Simulation summary

| compound | case | method | remark | result |
|---|---|---|---|---|
| amorphous GeSe2 | one HCl molecule, at one cell's bottleneck, centred 1.69 Å from the nearest atom of the undisturbed glass, closest contact H to Se 2.20 Å | PBE0-D3(BJ) on r²SCAN+rVV10 geometries | not checked against measurements; a learned potential made the glass; the gas only turns or shifts at the saddle; the barrier is only a lower bound for its path; a lower path may be missing; counted from a lower form of the glass; the top is approximate, as no saddle converged | diffusion barrier (highest point on the lowest-barrier path through the glass, relative to the lowest-energy site) 1.11 eV |
| HfAl2O5 (amorphous) | one N2 molecule | PBE0-D3(BJ) on r²SCAN+rVV10 geometries | not checked against measurements; a learned potential made the glass; for the intact gas, which may also react with the glass; in some cells counted from a lower form of the glass, or the gas is partly an ion, which semilocal DFT favours, or one of the path's saddles is unconfirmed, so the barrier may be too low, or a lower path may be missing, or the gas reacts beyond the saddle | migration barrier from the lowest-energy site to the highest saddle point on the most favorable path through the glass, median across 5 simulation cells 3.75 eV |
| WO3 (amorphous) | one N2 molecule, bottleneck geometry for a single cell: centre to nearest atom of the empty glass 2.89 Å, shortest guest–glass separation N···O 3.00 Å | rev-vdW-DF2 on r²SCAN+rVV10 geometries | not checked against measurements; a learned potential made the glass; its cells are open ones, with large voids; what the saddle joins is unconfirmed; a lower path may be missing; counted from a lower form of the glass; the top is approximate, as no saddle converged | diffusion barrier (highest point on the lowest-barrier path through the glass, relative to the lowest-energy site) 0.10 eV |
| Al2SiO5 (amorphous) | one Kr atom, at one cell's bottleneck, in a ring of 3 Al, 3 Si and 6 O atoms, centred 2.19 Å from the nearest atom of the undisturbed glass, closest contact Kr to O 2.56 Å | PBE0-D3(BJ) on r²SCAN+rVV10 geometries | not checked against measurements; a learned potential made the glass; bonds of the glass change; counted from a lower form of the glass | diffusion barrier (highest point on the lowest-barrier path through the glass, relative to the lowest-energy site) 2.38 eV |
| SiOₓ (amorphous, x = 1.5, cell formula Si44O66) | one N2 molecule | r²SCAN+rVV10 | not checked against measurements; the glass is a bond-switching model; in some cells the top is approximate, as no saddle converged, or a lower site may be missing | migration barrier from the lowest-energy site to the highest saddle point on the most favorable path through the glass, median across 5 simulation cells 1.24 eV; ZPE-corrected diffusion barrier (highest point on the lowest-barrier path through the glass, relative to the most stable site, median of 5 cells) 1.27 eV |
| TiSi2O6 (amorphous) | one He atom, at one cell's bottleneck, in a ring of 3 Ti, 3 Si and 6 O atoms, centred 2.26 Å from the nearest atom of the undisturbed glass, closest contact He to O 2.40 Å | PBE0-D3(BJ) on r²SCAN+rVV10 geometries | not checked against measurements; a learned potential made the glass; counted from a lower form of the glass | diffusion barrier (highest point on the lowest-barrier path through the glass, relative to the lowest-energy site) 0.30 eV |